DFT results

* Fe2Ta [P63/mmc], (0001) slab, terminated by Ta over Fe: DFT (r2SCAN) workfunction 4.34 eV
* rhombohedral barium titanate, Co_Ba: r2SCAN with HSE06 band edges unpaired-electron count n_unp at a net charge of +2 3, unpaired-electron count n_unp at a net charge of +1 4, unpaired-electron count n_unp at a net charge of 0 3, unpaired-electron count n_unp at a net charge of -1 2
* calcium orthostannate [Pbam], Va_Ca^{0}, in the calcium-rich limit: DFT (r2SCAN) E_f 9.95 eV
* 4H-ZnS [P63mc], interstitial Zn: DD-RSH-CAM (remark: further charges may be stable) no-phonon line energy for hole trapping by the defect in charge state +1 2.86 eV, reorganization energy for hole capture by the q = +1 defect 0.79 eV, photoluminescence peak energy for radiative recombination of a valence-band hole with the defect in charge state +1 2.06 eV, luminescence band width at room temperature for capture of a hole by the defect with charge +1 0.50 eV
* Ti2CN [P4/mmm], (110) slab, terminated by Ti2CN over Ti2CN: DFT (r2SCAN) azimuthally averaged tensile surface stress 3.8 N/m
* VTaO4 [P21/c], (001) slab, terminated by 2 O over TaV, from the bulk band edges: hybrid DFT (HSE06) CBM depth below vacuum 3.80 eV
* zinc metaarsenite [P21/c]: hybrid DFT (HSE06) theoretical Eg (monolayer) 5.08 eV
* gamma-Sr2GeSe4, Ni_Ge: hybrid DFT (HSE06) (2-/-) charge transition level above the VBM 1.48 eV, (2-/-) charge transition level below the CBM 1.22 eV
* YSr2SbO6 [R-3], (11-20) slab, terminated by O over O and O, from the bulk band edges: hybrid DFT (HSE06) CBM depth below vacuum 1.44 eV
* rhombohedral lanthanum aluminate [R-3c], Ca_La–Mg_Al complex: hybrid DFT (HSE06) pairing energy (positive = bound) for neutral pair from neutral constituents 0.66 eV
* Sn2Ag2ScY [P3m1], (0001) slab, terminated by Ag over Sn and Sc: DFT (r2SCAN) workfunction 4.92 eV
* Y7LaO12 [I212121]: DFT (r2SCAN) formation energy -3.83 eV atom⁻¹
* TlPdCe [P-62m], (10-11) slab, terminated by Tl over Ce: DFT (r2SCAN) workfunction 3.24 eV
* NbMg2LaN4 [Pmn21], Eu_La: r2SCAN with HSE06 band edges unpaired-electron count n_unp at a net charge of 0 6, unpaired-electron count n_unp at a net charge of -1 7
* PaOBr [C2/m]: r2SCAN+rVV10 average volume per atom 22.2 Å³ per atom
* ordered CdSe0.5S0.5 [P-4m2], Se_i: r2SCAN+rVV10 with HSE06 band edges zero-phonon line energy E_ZPL for capture of an electron by the defect with charge +1 1.26 eV, relaxation energy for electron capture in charge state +1 0.40 eV, average phonon energy for electron capture in charge state +1 24 meV, lower bound to the Huang-Rhys S factor for electron capture at a centre in charge state +1 16.3, classical barrier for electron capture by multiphonon emission at a center of charge +1 0.47 eV, free-to-bound emission peak (radiative electron capture, initial q = +1) 0.86 eV
* Ru2B3 [P63/mmc], (10-10) slab, terminated by Ru2B3 over Ru2B3: DFT (r2SCAN) vertical relaxation of surface ruthenium (negative towards the centre of the slab) -0.13 Å, vertical relaxation of surface boron (negative towards the centre of the slab) -0.12 Å
* Ti4Ba3O9 [C2], (100) slab, terminated by BaO over O, from the bulk band edges: r2SCAN+U (remark: The ionisation energy lies outside the usual range, so it may be wrong) CBM depth below vacuum 0.57 eV
* Bi2MgO4 [C2/m], interstitial Bi: hybrid DFT (HSE06) (-/3+) charge transition level above the VBM 2.55 eV, (-/3+) charge transition level below the CBM 0.68 eV
* bixbyite lanthanum oxide, Zr_La, Wyckoff position 8a (0, 0, 0): hybrid DFT (HSE06) luminescence band width at room temperature for capture of a hole by the defect with charge 0 0.58 eV
* La2Te4O11 [C2/c], (201) slab, terminated by O over Te, from the bulk band edges: DFT (r2SCAN) ionization energy 6.27 eV
* Al5Ru6Cr [Cmmm], (100) slab, terminated by Al5Ru6Cr over Al5Ru6Cr: DFT (r2SCAN) azimuthally averaged tensile surface stress 3.2 N/m
* delafossite AgInO2 [R-3m], In on Ag's site: r2SCAN with HSE06 band edges (remark: further charges may be stable) (+/2+) charge transition level above the VBM 0.65 eV, (+/2+) charge transition level below the CBM 0.97 eV, (0/+) charge transition level above the VBM 1.19 eV, (0/+) charge transition level below the CBM 0.43 eV
* zinc thiogallate [P-42m], Li_Zn: r2SCAN with HSE06 band edges (remark: further charges may be stable) unpaired-electron count n_unp at a net charge of 0 1, unpaired-electron count n_unp at a net charge of -1 0.00